amorphous Ge14Te46Se40 | r2SCAN with HSE06's shift (remark: a learned potential made the glass) | n(1550 nm): 3.884
a-Ge–Si–Te–Se (38 at.% Ge, 25 at.% Si, 29 at.% Te and 8 at.% Se) | r2SCAN with HSE06's shift (remark: a learned potential made the glass) | n(1550 nm): 4.049